decomposition of surface-bound SiHCl to surface-bound SiCl and hydrogen adatom on Mo(321) by harmonic transition-state theory on optB88-vdW//rev-vdW-DF2 (remark: the same calculation in rev-vdW-DF2 missed its lab check on barriers) -> log10 k_fwd (s⁻¹) at 200 °C 12.8, log10 k_fwd (s⁻¹) at 300 °C 12.9, log10 k_fwd (s⁻¹) at 400 °C 12.9, log10 of the reverse rate constant in s⁻¹ at 300 °C, per site at unit coverages 8.2
TiN (100), bare, (benzene)(1,3-cyclohexadiene)ruthenium adsorbed on a full inhibitor layer of aniline (bound by aniline → C6H6N* + ½ H2; 4.5 per nm²), less one molecule per cell,, A = 1.78 nm² per cell by r²SCAN+rVV10 (remark: not checked against measurements; its electronic state is in doubt) -> molecular adsorption energy (negative if bound) -0.68 eV
aqueous cleavage of the Ti-N bond of Ti(NH2)3-NHTi(NH2)3 (a cluster model of a nitrogen-rich nitride of Ti) by F⁻, 1 M etchant, 3 more waters treated explicitly, bond from the metal to the incoming group forms first by ωB97M-V/C-PCM//B3LYP-D4 (remark: this method missed its lab check; no saddle was found, so a constrained structure stands in for it; includes the metal's uptake of water; the metal may hold too few waters; forms with a further bridge, which can be much lower, were left out) -> Gibbs free energy of TS2 (Ti–N bond cleavage) relative to the separated reactants at 25 °C -230.8 kJ/mol
Cu (Fm3̄m), P_Cu at the (111) intrinsic stacking fault by r2SCAN -> Bader charge of P at the site nearest the fault plane -0.58 e, distance between phosphorus and its closest atom, for P on the site nearest the fault plane 2.521 angstrom, QTAIM charge of P at a site remote from the fault -0.57 e, nearest-neighbor distance of P far from the fault 2.528 angstrom, relaxation volume far from the fault 1.3 Å^3
gas-phase reaction HF + Si(NH2)4 → NH3 + SiF(NH2)3, second reactant: a molecular model of an amino group; surface modeled: silicon nitride by transition-state theory with Eckart tunneling on r²SCAN-D4//ωB97X-D3(BJ) (remark: not checked against measurements; part of the path wasn't followed, so the barrier may be higher; overstated, as the saddle lies below the reactants) -> log₁₀ of the second-order rate constant (cm³ molecule⁻¹ s⁻¹) in the infinite-pressure limit at 100 °C -12.3, log₁₀ of the second-order rate constant (cm³ molecule⁻¹ s⁻¹) in the infinite-pressure limit at 200 °C -12.5, log₁₀ of the second-order rate constant (cm³ molecule⁻¹ s⁻¹) in the infinite-pressure limit at 300 °C -12.6, log₁₀ of the second-order rate constant (cm³ molecule⁻¹ s⁻¹) in the infinite-pressure limit at 400 °C -12.7
otherwise hydrogen-terminated Ge(001) 2x1 surface, reaction Si2H5* → SiH* + SiH4(g) (elimination from an adsorbed fragment; the group's SiH3 leaves with one of its own H atoms) at the two atoms of one dimer (Ge-Si2H5 and Ge-H), A = 2.56 nm² per surface cell by ωB97M-V//r²SCAN+rVV10 with a CCSD(T) cluster correction (remark: not checked against measurements) -> reaction energy to the separated products 1.99 eV, ΔE(ads. products), pre-desorption reaction energy 1.67 eV, desorption energy of the gaseous product 0.32 eV
unmodified WO₃(001) in the monoclinic phase, ordered monolayer of the sulfonic acid C6H6O3S (R-SO3H → RSO3* + H*, R = phenyl, H* on a surface anion), areal density 1.84 nm⁻², 1-molecule supercell by BEEF-vdW on rev-vdW-DF2 geometries (remark: this kind of calculation missed its lab check; such changes were mostly too negative; protons moved, so the layer isn't quite the equation's product) -> coating-induced vacuum level shift without band bending -1.44 eV
amorphous Al₂O₃ film with TiN(001) top and bottom electrodes and 5.2 × 10¹⁴ cm⁻² of extra oxygen, O atom (bonded to 3 Al at 1.75 to 1.88 Å; 3.6 Å into the amorphous Al2O3 from the electrode's outer plane) in a stack by PBEsol ΔSCF on r²SCAN geometries (remark: atoms' shifts narrowly missed their lab check; one small model of the interface; the stack has a lower, rebuilt form; the oxide's binding energies are probably too high) -> EB(O 1s) relative to EF, calibrated to one measured peak 530.12 eV
silicon (100) surface, 2×1 dimer reconstruction, with one hydrogen atom on each dimer atom, reaction SnCl4 → SnCl3* + Cl*, A = 1.18 nm² per cell by rev-vdW-DF2//r²SCAN+rVV10 (remark: r2SCAN+rVV10 missed its lab check on barriers) -> activation energy from the adsorbed state 1.51 eV, energy of the transition state with respect to the separated reactants 1.15 eV
Y/Ta co-doped tetragonal ZrO₂ (P42/nmc) with 6.25% Y and 6.25% Ta on the cation sites, zero stress, one Zr₂₈Y₂Ta₂O₆₄ special quasirandom structure (SQS) by r²SCAN+rVV10 (remark: this method missed its lab check) -> energy referenced to the polar Pca21 structure 16.9 meV per formula unit
product complex of the gas-phase reaction Al(CH3CH(CH3)O)(CH3)2 + SiH(OSiH3)3 → AlH(CH3CH(CH3)O)(CH3) + Si(CH3)(OSiH3)3, singlet; second reactant: a molecular model of a hydride; surface modeled: silica by r²SCAN-D4//ωB97X-D3(BJ) (remark: not checked against measurements) -> relative enthalpy ΔH at 298 K (isolated reactants taken as zero) -110.8 kJ/mol
methylated amorphous SiO2 (a model of SiOCH), with 2.8 Si-CH3 and 1.4 OH per nm², bis(ethylcyclopentadienyl)ruthenium adsorbed on a full inhibitor layer of (dimethylamino)dimethyl(octyl)silane (bound by SiMe2(nOct)(NMe2) + H* → SiC10H23* + C2H7N; 0.7 per nm²), 1.45 nm² cell, gas at 10 Pa by transition-state theory on r²SCAN+rVV10 (remark: not checked against measurements; one patch of a glass that a learned potential made; the slab may have a lower form; with estimated vibrations) -> log10 of the equilibrium fractional coverage by the intact molecule at 250 °C, ignoring reactions -8.5